DFT results

| compound | symmetry | case | functional | remark | result |
|---|---|---|---|---|---|
| ZrS | I41md | (101) surface, ending in S over Zr | DFT-r2SCAN | - | work function Φ 4.15 eV |
| eta-Fe2C(110) surface | - | outermost layer Fe, subsurface Fe and 2 C | DFT-r2SCAN | - | site-projected magnetic moment of the outermost Fe atoms 2.31 μB |
| Ca2Fe2Si2C(100) surface | C2/m | outermost layer a half layer of C, subsurface Ca | DFT-r2SCAN | - | isotropic surface stress f (tensile positive) 0.6 N/m |
| strontianite (SrCO3) | Pnma | (100) surface, ending in CO3 over 2 Sr | DFT-r2SCAN | - | surface formation energy 0.59 J/m^2 |
| InGa3Se4 | P63mc | point defect Vac_Se, on the 2b lattice site, (x, y, z) = (1/3, 2/3, 0.46) | r2SCAN+rVV10 with HSE06 band edges | further charges may be stable | number of unpaired spins in charge state 0 0.00; number of unpaired spins in charge state -1 1 |
| C16H8F4N2S2 | P21/c | point defect Vac_C, Wyckoff 4e, x = 0.02, y = 0.03, z = 0.34, equilibrated with the competing phases the compound would decompose into | r2SCAN+rVV10 with HSE06 band edges | - | midgap formation energy 0.54 eV |
| HfSiO4 | I41/amd | N on O's site next to Ti on Hf's site | PBE0 | N_O–Ti_Hf(+4) may not be converged; the host may rearrange around N_O–Ti_Hf(+4) | pairing energy (N_O^{4+} + Ti_Hf^{0} -> (N_O-Ti_Hf)^{4+}, isolated defects minus complex) 1.09 eV |
| Fe2Al3Si3 | P21/c | phosphorus dissolved at low concentration | DFT-r2SCAN | it replaces Si; with a chemical potential of 0.0 eV for the replaced atom | ΔH_sol (elemental solute reference) -0.15 eV |